Calculated properties

a-Al2O3 slab with 7.2 surface OH per nm², reaction O-H* + SiMe2(NMe2)2 → O-SiMe2(NMe2)* + HNMe2 (SiMe2(NMe2)2 = bis(dimethylamino)dimethylsilane), 1.11 nm² supercell, gas pressure 10 Pa by transition-state theory on HSE06-D3(BJ)//r²SCAN+rVV10 (remark: r2SCAN+rVV10 missed its lab check on sticking probabilities; a higher saddle may lie on the way; one patch of a glass that a learned potential made; the slab has a lower form) -> log₁₀ of the net reaction rate per surface site (s⁻¹) at 150 °C, side reactions ignored -0.5, log₁₀ of the net reaction rate per surface site (s⁻¹) at 250 °C, side reactions ignored -1.4, log₁₀ of the net reaction rate per surface site (s⁻¹) at 350 °C, side reactions ignored -2.1, log₁₀ of the net reaction rate per surface site (s⁻¹) at 450 °C, side reactions ignored -2.5
CH3N adsorbed on the Ru (10-15) facet by r²SCAN+rVV10//rev-vdW-DF2 (remark: the same calculation in rev-vdW-DF2 missed its lab check) -> formation energy taking CH4(g), NH3(g) and H2(g) as reference states 0.08 eV
amorphous oxide of Ga and Zn in the atomic ratio 2:1, H atom (of a hydroxyl; nearest O at 1.005 and 1.63 Å; its O has Ga at 1.90 Å (which has 4 O), Zn at 1.99 Å (4 O), Zn at 2.19 Å (4 O)) at interstitial H (charge -1; as a hydroxyl; nearest metals Ga at 2.4 Å, Zn at 2.4 Å, Ga at 2.7 Å, Ga at 2.9 Å and Ga at 2.9 Å) by r2SCAN (remark: such values missed their lab check, which had only other elements; a learned potential made the glass; metals trap two of the electrons, and in HSE06 such forms are almost never as stable as charge +1; includes a lasting rearrangement of the glass) -> C_Q(²H) 0.181 MHz, electric field gradient asymmetry parameter 0.04
Si (silicon), interstitial Ar atom, neutral charge state by r2SCAN -> argon–silicon distance for the 4 closest silicon neighbors 2.54 angstrom, force constant k of the Ar–Si stretch (4 nearest Si atoms) 4.2 eV/Å², distance from Ar to each of its 5th through 10th closest Si neighbors 2.82 angstrom, Ar–Si stretching force constant for the 5th to 10th nearest Si atoms 2.9 eV/Å²
bare Cu(111) slab, Hf atom (bonded to 4 F, and to 2 Cu of the surface) of intact adsorbed HfF4, 1.14 nm⁻² coverage by PBEsol ΔSCF on r²SCAN+rVV10 geometries (remark: not checked against measurements; less sure for a transition metal in a compound) -> Hf 4f7/2 binding energy shift relative to Hf bonded to 4 F in gas-phase HfF4, with the work function of the adsorbate-free surface added -3.66 eV
amorphous In-Ga-Zn-O (In:Ga:Zn = 1:1:2), In atom (neighbours O at 2.06, 2.12, 2.14 and 2.37 Å; nearest metal Zn at 2.80 Å; 1.93 Å from the defect) with the most spin in its sphere at an O vacancy holding one H (charge 0; as H on metal; the missing O was bonded to 2 Ga and 1 Zn; nearest metals In at 1.9 Å, Zn at 2.2 Å, Ga at 2.7 Å, In at 3.0 Å and Ga at 3.1 Å) by HSE06 on r²SCAN geometries (remark: not checked against measurements; a learned potential made the glass; it may ionize in a larger cell; this method's Ga and In couplings were 30 to 70% too small in two measured radicals; the isotropic part lacks core polarization; this form is never the stable one in HSE06) -> a_iso(¹¹⁵In) 4380 MHz, principal ¹¹⁵In hyperfine coupling constant of least magnitude 4293 MHz, principal ¹¹⁵In hyperfine coupling constant of intermediate magnitude 4299 MHz, A_max(¹¹⁵In) (hyperfine principal value of largest magnitude) 4548 MHz
Ni(CH2CHCH2)(CH2CHCH) adsorbed on the Ni (111) facet by rev-vdW-DF2 (remark: this method missed its lab check) -> E_f [reference phases: Ni(s), CH4(g), H2(g)] 5.30 eV
CHOH(ads) → COH(ads) + H(ads) on Al3Sc(111) with mixed Al/Sc termination by optB88-vdW//rev-vdW-DF2 (remark: the same calculation in rev-vdW-DF2 missed its lab check) -> barrier height from the adsorbed reactant to the transition state 1.36 eV
the gas-phase ion-pair formation e⁻ + IrCl(CO) → IrCl⁻ + CO⁺ + e⁻ by r²SCAN-D4//ωB97X-D3(BJ) (remark: not checked against measurements; a ground state's spin is unsure) -> minimum energy thermochemically required for the reaction at 0 K 14.84 eV
PdSn3 (space group Cmce, No. 64), r²SCAN geometry, b < c < a setting by HSE06 -> G/A (ballistic) across (001) 0.365 ×10¹⁵ S/m², G/A (ballistic) across (100) 0.392 ×10¹⁵ S/m², G/A (ballistic) across (010) 0.397 ×10¹⁵ S/m², G/A (ballistic) across (110) 0.417 ×10¹⁵ S/m², G/A (ballistic) across (101) 0.388 ×10¹⁵ S/m², G/A (ballistic) across (011) 0.383 ×10¹⁵ S/m²
zinc-blende GaP (space group F-43m), Ge on P's site, charge -1, no free-carrier scattering, 1e20 defects/cm³ by PBEsol (partly with r²SCAN force constants) + T-matrix and Boltzmann transport (remark: the same calculation in r2SCAN missed its lab check on dopants that give free carriers; the defect's scattering is probably a little low) -> phononic thermal conductivity k_ph at 200 K 79.7 W/mK, phononic thermal conductivity k_ph at 400 K 40.4 W/mK, phononic thermal conductivity k_ph at 600 K 27.0 W/mK
α-quartz silicon dioxide (space group P3_221, No. 154), substitutional Be impurity at the Si site, N↑ − N↓ equivalent to 1 μB at q = -1 and 0 μB at q = -2 by DD-r²SCAN (remark: such values missed their lab check) -> free-to-bound emission linewidth at 0 K (electron capture in charge state -1) 0.79 eV
zincblende Si0.5Ge0.5, B–vacancy complex (B_Si–V_Si), an ordered alloy, charge -1, Cs symmetry, local vibrational mode: the 2nd highest of 3 by RPBE at r²SCAN's lattice (remark: another spin is lower in r2SCAN) -> vibrational wavenumber in the harmonic approximation using a cell with 64 sites and a single k point 555 cm^-1
low-density non-crystalline InGaZnO4 (mass density 5.24 g/cm³), Zn atom (bonded to 4 O; 3.06 Å from the defect) at an O vacancy holding one H (charge -1; as H on metal; the missing O was bonded to 2 Ga and 1 Zn; nearest metals Ga at 1.8 Å, Ga at 1.9 Å, Zn at 2.4 Å, Zn at 3.1 Å and Zn at 3.3 Å) by r2SCAN (remark: such values missed their lab check; a learned potential made the glass; metals trap two of the electrons, and in HSE06 such forms are almost never as stable as charge +1) -> ⁶⁷Zn C_Q 14.8 MHz, electric field gradient asymmetry parameter 0.88
amorphous oxide of In and Ga in the atomic ratio 1:1, O atom (bonded to 3 Ga; 2.53 Å from the defect) at an O vacancy holding two H (charge +2; as one H on metal and a hydroxyl; the missing O was bonded to 1 In and 2 Ga; nearest metals Ga at 1.6 Å, In at 2.1 Å, Ga at 2.7 Å, Ga at 3.0 Å and In at 3.2 Å) by LAK on r²SCAN geometries (remark: such values missed their lab check; a learned potential made the glass) -> ¹⁷O quadrupolar coupling constant C_Q 4.29 MHz
substrate-free HfO2 film with a thickness of 8 cation layers, cut parallel to the (111) plane of the polar Pca21 crystal, polar axis [001], no adsorbates by r²SCAN on r²SCAN+rVV10 geometries (remark: not checked against measurements; includes the effect of the field from its faces' net charge) -> slab energy in excess of the bulk crystal divided by the total area of both surfaces 1.610 J/m^2, energy difference E − E_m (m: bulk monoclinic P21/c phase) 343.8 meV per cation
O at the P site of monolayer black phosphorus (free-standing) by HSE06 (remark: such values missed their lab check) -> (−/0) CTL above the VBM 1.09 eV, (−/0) CTL below the CBM 0.50 eV, (0/-1) transition level referenced to vacuum -4.37 eV
W(110) (clean surface), SiH3(NSi2H6) adsorbed on a full inhibitor layer of (dimethylamino)trimethylsilane (bound by SiMe3(NMe2) → SiC5H14N* + ½ H2; 2.0 per nm²), 1.48 nm² supercell, gas pressure 10 Pa by transition-state theory on r²SCAN+rVV10 (remark: not checked against measurements; the inhibitors move aside, over an unknown barrier; with estimated vibrations) -> log10(equilibrium coverage) of the molecularly adsorbed species at 250 °C, as a fraction of sites and with reactions neglected 0.0
Ga2O3 in the amorphous phase, O atom (bonded to 3 Ga; 3.06 Å from the defect) (the lower in coupling of 2 such) at an O vacancy (charge 0; the missing O was bonded to 3 Ga; nearest metals Ga at 1.6 Å, Ga at 1.6 Å, Ga at 1.9 Å, Ga at 3.4 Å and Ga at 3.5 Å) by LAK on r²SCAN geometries (remark: such values missed their lab check; a learned potential made the glass) -> ¹⁷O quadrupolar coupling constant C_Q 4.10 MHz
gaseous RhOCl⁻, quartet, anion of: chlorooxorhodium by ωB97X-D3(BJ) -> Hirshfeld charge on Rh 0.07 e, Hirshfeld charge on O -0.53 e, Hirshfeld charge on Cl -0.54 e, integrated spin density on the Rh atom (Hirshfeld partitioning) 2.10, integrated spin density on the O atom (Hirshfeld partitioning) 0.79, integrated spin density on the Cl atom (Hirshfeld partitioning) 0.10
bare Mo(110) versus amorphous SiO2 with 4.1 F per nm², initial uptake of Mo(CO)6 with no inhibitor, precursor at 10 Pa by transition-state theory on r²SCAN+rVV10 (no better than guessing on published processes) (remark: this method missed its lab check on sticking probabilities; first steps on ideal surfaces, not a film's selectivity; one patch of a glass that a learned potential made; the slab has a lower form; this approach missed its lab check on selectivity; uptake on Mo(110) may be too high; uptake on fluorinated SiO2 may be too low) -> log10 of the uptake rate on Mo(110) over that on fluorinated SiO2 (150 °C) 15.3, log10 of the uptake rate on Mo(110) over that on fluorinated SiO2 (250 °C) 12.9, log10 of the uptake rate on Mo(110) over that on fluorinated SiO2 (350 °C) 11.3
monoclinic (P21/c) ZrO2 with Lu on 3.12% of the cation sites and Nb on 3.12% of the cation sites, stress-free, one quasi-random Zr30LuNbO64 cell by HSE06 on r²SCAN+rVV10 geometries (remark: not checked against measurements) -> calculated bandgap energy (counting any defect levels) 4.59 eV
RuO4 adsorbed on fluorinated monoclinic ZrO2(-111), with 18.0 F per nm², coverage 0.75 per nm², intact by r²SCAN+rVV10 (remark: the surface is metastable, as it has a lower form) -> shortest O_ads–Zr_surf bond distance 2.40 angstrom, largest change in Ru–O bond distance upon adsorption 0.030 angstrom
MoOCl3 adsorbed on Mo(110) with an O precoverage of 5.3 nm⁻², supercell area of 1.12 nm² by rev-vdW-DF2 (remark: it may split as it lands) -> net Bader charge of the adsorbate -1.78 e, adsorption-induced work function change -0.05 eV, highest harmonic wavenumber of the adsorbate 512 cm^-1
MgCp2 adsorbed on Ir(111), with a quarter layer of O in fcc hollows (2×2), molecular adsorbate, areal density 0.98 nm⁻² by r²SCAN+rVV10 (remark: not checked against measurements; partly dissociated, with a bond stretched by over 18%) -> adsorption energy E_ads (negative = exothermic) -2.35 eV
HfN (hafnium mononitride) (space group Fm-3m, No. 225), slip by 1/2[1-10] on the (111) plane by RPBE on r²SCAN geometries (remark: not checked against measurements) -> unstable stacking fault energy γ_usf with in-plane relaxation also allowed 1305 mJ/m²
4H-silicon carbide, Ti–vacancy complex (Ti_Si–V_C), hk configuration, C(h) and Si(k) sites, total magnetic moment 1 μ_B for q = +1 and 0 μ_B for q = 0 by HISS (remark: the spin is unsure; a lower electronic state was found; such values missed their lab check) -> reorganisation energy λ for q = +1, starting at the q = 0 equilibrium geometry 0.53 eV, Huang–Rhys factor on the q = +1 potential energy surface, starting from the q = 0 structure 12, ħΩ (charge +1, +1/0 configuration coordinate) 38 meV, reorganisation energy λ for q = 0, starting at the q = +1 equilibrium geometry 0.58 eV, Huang–Rhys factor on the q = 0 potential energy surface, starting from the q = +1 structure 12, ħΩ (charge 0, +1/0 configuration coordinate) 44 meV
polar orthorhombic ZrO2 (space group 29) with cation-site Cr at 12.5% and compensating O vacancies on 3.12% of the O sublattice, relaxed lattice parameters and positions (zero stress), one Zr28Cr4O62 SQS, no configurational averaging by r²SCAN+rVV10 (remark: not checked against measurements) -> bulk modulus K (VRH) 206 GPa, Hill average of the shear modulus, μ_H 90 GPa
Pd2Si (space group P-62m), free-standing 0.58 nm diameter [2-1-10] nanowire, 12 atoms per repeat, as Pd8Si4 by r2SCAN (remark: partly reconstructed from the ideal cut) -> average bond length change upon relaxation from the ideal cut -2.5 %, maximum transverse internuclear separation d_max in the wire 5.0 angstrom
O2 adsorbed on fluorinated bixbyite Y2O3(111), with 3.1 bridging F per nm², coverage 0.52 per nm², intact by HSE06-D3//r²SCAN+rVV10 (remark: not checked against measurements) -> adsorption energy E_ads (negative = exothermic) -0.17 eV
gas-phase ion-pair dissociation e⁻ + RuHF2 → RuF2⁺ + H⁻ + e⁻ by CCSD(T)//ωB97X-D3(BJ) (remark: not checked against measurements) -> minimum energy thermochemically required for the reaction at 0 K 12.08 eV
pair of neutral Li and Ba atoms in vacuum, lowest-energy state found, with respect to the isolated atoms by scalar-relativistic LDA (remark: not checked against measurements) -> interaction potential at an internuclear distance of 0.1 Å 11092.3 eV, interaction potential at an internuclear distance of 0.125 Å 7677.1 eV, interaction potential at an internuclear distance of 0.15 Å 5617.0 eV, interaction potential at an internuclear distance of 0.2 Å 3313.5 eV, interaction potential at an internuclear distance of 0.25 Å 2088.6 eV, interaction potential at an internuclear distance of 0.3 Å 1384.6 eV